Calculated properties

With PBE0-D3(BJ)/SMD//B3LYP-D4, we obtain for the reaction of Si(OH)2(CH3)(OSiH3) with H2O2 in water to give Si(OH)2(OCH3)(OSiH3) and H2O (undissociated solutes at 1 mol L⁻¹ in pure water, no explicit solvent molecules) (remark: checked against only a few measurements) a reaction free energy at 25 °C of -320.6 kJ mol⁻¹.

Calculations on the aqueous reaction HOCl + H16Si10 (SMILES [SiH2]1[SiH]2[SiH2][SiH]3[SiH2][SiH]1[SiH2][SiH]([SiH2]2)[SiH2]3) → HCl + H16OSi10 (SMILES O[SiH]1[SiH]2[SiH2][SiH]3[SiH2][SiH]([SiH2]2)[SiH2][SiH]1[SiH2]3) (undissociated solutes at 1 mol L⁻¹ in pure water, no explicit solvent molecules) with r2SCAN-D4/SMD//B3LYP-D4 (remark: checked against only a few measurements) yield a reaction free energy at 25 °C of -315.8 kJ mol⁻¹.

Calculations on the reaction of CH3C(O)OOH with SiH2(NH2)(SiH3) in water to give CH3COOH and SiH2(NH2)(OSiH3) (undissociated solutes at 1 mol L⁻¹ in pure water, no explicit solvent molecules) with PBE0-D3(BJ)/SMD//B3LYP-D4 (remark: checked against only a few measurements) yield a reaction free energy at 25 °C of -507.9 kJ mol⁻¹.

With LC-ωPBE-D3(BJ)/SMD//B3LYP-D4, we obtain for the reaction of HF with Ge(GeH3)2(OGeH3)2 in water to give GeF(GeH3)(OGeH3)2 and GeH4 (undissociated solutes at 1 mol L⁻¹ in pure water, no explicit solvent molecules) (remark: checked against only a few measurements; the continuum hydrates HF too weakly) a reaction free energy at 25 °C of -52.1 kJ mol⁻¹.

Calculations on the transformation of Ta(O)(OH)2(NHTa(O)(OH)2) into Ta(O)(OH)2(NH2) and Ta(O)(OH)3 by reaction with H2O under aqueous conditions (undissociated solutes at 1 mol L⁻¹ in pure water, no explicit solvent molecules) with ωB97M-V/SMD//B3LYP-D4 (remark: checked against only a few measurements) yield a reaction free energy at 25 °C of -48.8 kJ mol⁻¹ and a ΔrE (electronic) of -28.2 kJ mol⁻¹.

Calculations on SiH(CH3)2(OSiH3)(aq) + H3PO4(aq) → P(O)(OH)2(OSiH(CH3)2)(aq) + SiH3(OH)(aq) (undissociated solutes at 1 mol L⁻¹ in pure water, no explicit solvent molecules) with r2SCAN-D4/SMD//B3LYP-D4 (remark: checked against only a few measurements) yield a reaction free energy at 25 °C of 4.4 kJ mol⁻¹.

With DLPNO-CCSD(T)/CBS//B3LYP-D4 plus ωB97M-V/SMD solvation, we obtain for the aqueous reaction H2O + Al(OH)2(NHAlF(OH)(H2O))(H2O) → Al(OH)2(NH2)(H2O) + AlF(OH)2(H2O) (undissociated molecules at 1 mol/L in pure water, no explicit solvent) (remark: checked against only a few measurements) a reaction free energy at 25 °C of -35.3 kJ mol⁻¹.

Calculations on the aqueous reaction H3PO4 + SiH(OH)(GeH3)2 → H2O + P(O)(OH)2(OSiH(GeH3)2) (undissociated molecules at 1 mol/L in pure water, no explicit solvent) with ωB97M-V/C-PCM//B3LYP-D4 (remark: checked against only a few measurements) yield a reaction free energy at 25 °C of 12.2 kJ mol⁻¹.

Calculations on the aqueous reaction C2H8O2Si2 (SMILES C[Si]1(C)O[SiH2]O1) + H2O → Si(OH)(CH3)2(OSiH2OH) (undissociated solutes at 1 mol L⁻¹ in pure water, no explicit solvent molecules) with ωB97M-V/SMD//B3LYP-D4 (remark: checked against only a few measurements) yield a reaction free energy at 25 °C of -78.6 kJ mol⁻¹ and a ΔrE (electronic) of -103.8 kJ mol⁻¹.

Calculations on the aqueous reaction H2O + Ge(OH)2(GeH3)(OGeH3) → GeH3(OH) + Ge(OH)3(GeH3) (undissociated molecules at 1 mol/L in pure water, no explicit solvent) with DLPNO-CCSD(T)/CBS//B3LYP-D4 plus ωB97M-V/SMD solvation (remark: checked against only a few measurements) yield a reaction free energy at 25 °C of -2.2 kJ mol⁻¹.

Calculations on the aqueous reaction CH3C(O)OOH + Si(OH)3(Si(OH)3) → CH3COOH + Si(OH)3(OSi(OH)3) (undissociated molecules at 1 mol/L in pure water, no explicit solvent) with r2SCAN-D4/SMD//B3LYP-D4 (remark: checked against only a few measurements) yield a reaction free energy at 25 °C of -575.7 kJ mol⁻¹.

Calculations on HF(aq) + Ga(OH)2(OGaCl2(H2O))(H2O)(aq) → GaFCl2(H2O)(aq) + Ga(OH)3(H2O)(aq) (undissociated solutes at 1 mol L⁻¹ in pure water, no explicit solvent molecules) with ωB97M-V/C-PCM//B3LYP-D4 (remark: checked against only a few measurements) yield a reaction free energy at 25 °C of 15.6 kJ mol⁻¹.